Simulation summary

PBEsol ΔSCF on r2SCAN+rVV10 geometries run on hydroxylated α-Al2O3(0001), with 15.3 bridging OH per nm², O atom (in C13H17HfO; bonded to C and Hf; accepting an H bond from O) of the adsorbed product of the step O-H* + Hf(MeCp)2Me(OMe) → O-Hf(MeCp)2(OMe)* + CH4, coverage 0.73 per nm² (remark: its lab check passed, but had no case like this; the product may have lower forms) finished: O 1s XPS peak position on a binding-energy scale zeroed at the adsorbate-free surface's vacuum level and calibrated with one measured line = 535.46 eV, O 1s BE shift from the substrate signal = 1.12 eV
r2SCAN ΔSCF on r2SCAN+rVV10 geometries run on α-cristobalite SiO2(101) with 4.9 single silanols per nm², surface O atom (bonded to H and Si, and to Al of the adsorbate; donating an H bond to O; 0.1 Å below the adsorbate-free surface's top heavy atom) beside intact adsorbed AlMe2Cl, coverage 0.61 per nm² (remark: its lab check passed, but had no case like this) finished: O 1s XPS peak position on a binding-energy scale zeroed at the adsorbate-free surface's vacuum level and calibrated with one measured line = 539.62 eV, O 1s BE shift from the substrate signal = 1.65 eV, initial-state contribution to the O 1s core-level shift relative to the substrate peak = 1.44 eV, ΔBE_final(O 1s) vs. substrate peak = 0.21 eV
PBEsol ΔSCF on r2SCAN+rVV10 geometries run on clean m-HfO2(001), surface O atom (bonded to 4 Hf; 2.8 Å below the adsorbate-free surface's top heavy atom) beside reacted acetic acid (split into C2H3O (on Hf and O) and OH (on Hf)), coverage 0.95 per nm² (remark: its lab check passed, but had no case like this; the surface is metastable, as it has a lower form; other products may be lower) finished: O 1s XPS peak position on a binding-energy scale zeroed at the adsorbate-free surface's vacuum level and calibrated with one measured line = 536.40 eV, O 1s BE shift from the substrate signal = 0.22 eV
r2SCAN ΔSCF on r2SCAN+rVV10 geometries run on bare Ir(111), O atom (in C4O4W; bonded to C; one of 4 alike) of the adsorbed product of the step W(CO)5* → W(CO)4* + CO* (earlier: W(CO)6 dissociates at its bond to CO), coverage 0.98 per nm² (remark: its lab check passed, but had no case like this; the product may have lower forms) finished: O 1s binding energy (referenced to the Fermi level, calibrated to one measured line) = 531.75 eV
HSE06 ΔSCF on r2SCAN+rVV10 geometries run on a-InGaZnO4 functionalized with OH at 6.9 groups/nm², surface O atom (bonded to H and Ga, and to In of the adsorbate; donating an H bond to O; 1.7 Å below the adsorbate-free surface's top heavy atom) beside the adsorbed product of the step O-In(NMe2)2* + H2O → O-In(NMe2)(OH)* + HNMe2 (earlier: In(NMe2)3 monomer binds at O-H and loses NMe2 as HNMe2), coverage 0.86 per nm² (remark: its lab check passed, but had no case like this; one small patch, and a learned potential made the glass; the surface is metastable, as it has a lower form; the product may have lower forms) finished: O 1s XPS peak position on a binding-energy scale zeroed at the adsorbate-free surface's vacuum level and calibrated with one measured line = 535.80 eV, O 1s BE shift from the substrate signal = 1.26 eV
RPBE ΔSCF on r2SCAN+rVV10 geometries run on Ru(0001), with a quarter layer of O in hcp hollows (2×2), surface O atom (bonded to Ru, and to Ti of the adsorbate; 0.9 Å above the adsorbate-free surface's top heavy atom) beside reacted TiI4 (split into ITi (on O and Ru) and 3 × I (on Ru)), coverage 0.99 per nm² (remark: its lab check passed, but had no case like this; other products may be lower) finished: O 1s binding energy (referenced to the Fermi level, calibrated to one measured line) = 529.35 eV